Calculated properties

Task: estimate the r2SCAN molecular dynamics result for one impact of a neutral 25 eV F atom on bare W(110) surface (incidence: normal, aim offset: 0.1 Å from the highest W, impact parameters: 0.10 Å (W, top) and 1.48 Å (W, 2.1 Å below top), slab: 0 K) (remark: not checked against measurements; the pseudopotentials make the closest collision's repulsion too high; one trajectory, not a mean).
Answer: number of broken bonds remaining in the slab 0.00